DFT results

- FeTaO4 (space group Pca21): r²SCAN calculated Eg^dir 1.91 eV
- TlH₃Br₄ (space group No. 167): HSE calculated Eg^dir 4.64 eV
- CaCd₂Cl₆ (space group No. 162): HSE calculated Eg^dir 5.26 eV, calculated SOC-corrected band gap 5.15 eV
- CsInSiO₄ (space group No. 20): r2SCANh calculated Eg^dir 4.36 eV, volumetric mass density 4.37 g/cm³
- BePdW2O8 (space group P42/m): HSE calculated Eg^dir 3.66 eV, calculated SOC-corrected band gap 3.64 eV
- Ba₂CePtO₆ (space group No. 225): HSE calculated Eg^dir 3.33 eV, volumetric mass density 7.93 g/cm³, ΔE vs. competing phases -42 meV atom⁻¹
- BiSnF₅ (space group No. 14): r2SCAN+rVV10 calculated Eg^dir 3.68 eV
- Y₃NiHfN₅ (space group No. 2): r²SCAN calculated Eg^dir 0.91 eV
- WMo₂N₆ (space group No. 155): HSE calculated Eg^dir 1.41 eV
- Be₅SiC₂N₂ (space group No. 59): HSE calculated Eg^dir 1.98 eV
- BaSe (space group Immm): HSE calculated Eg^dir 2.45 eV; vs experiment: BaSe (phase not stated): smallest direct gap = 3.66 eV (2 K, at X)
- Ba₃PbPo₃Te (space group No. 221): HSE calculated Eg^dir 1.72 eV
- Zn₇Al₂Sn₂GeTe₈ (space group No. 115): HSE calculated Eg^dir 0.52 eV, calculated SOC-corrected band gap 0.37 eV
- ScAlTiO₅ (space group No. 14): r²SCAN calculated Eg^dir 3.33 eV
- CuHg₂AlS₄ (space group No. 82): HSE calculated Eg^dir 1.34 eV, calculated SOC-corrected band gap 1.32 eV
- LiCuP2N4 (space group I-4): HSE calculated Eg^dir 4.07 eV
- In₂TeS₅ (space group No. 1): HSE calculated Eg^dir 2.72 eV
- Co2Sb2O5 (space group P-1): r2SCAN+U+rVV10 calculated Eg^dir 2.62 eV
- Na₂OsF₇ (space group No. 1): r²SCAN calculated Eg^dir 0.39 eV
- Bi₆WO₁₂ (space group No. 148): HSE calculated Eg^dir 3.61 eV
- Y₃MnO₆ (space group No. 14): r2SCAN+U calculated Eg^dir 3.13 eV
- zinc-blende GaAs (space group F-43m): HSE calculated Eg^dir 1.28 eV, calculated SOC-corrected band gap 1.17 eV, volumetric mass density 5.24 g/cm³, ΔE vs. competing phases -451 meV atom⁻¹; vs experiment: band gap = 1.43 eV (zincblende), density = 5.32 g/cm³ (cubic, 298 K)
- BiCo2GaO5 (space group P21/c): r2SCAN+U+rVV10 calculated Eg^dir 2.16 eV
- α-Ga2O3 (space group R-3c): HSE calculated Eg^dir 4.87 eV, calculated SOC-corrected band gap 4.62 eV; vs experiment: smallest direct gap = 5.3 eV (α (corundum)), band gap = 5.1 eV (α, corundum)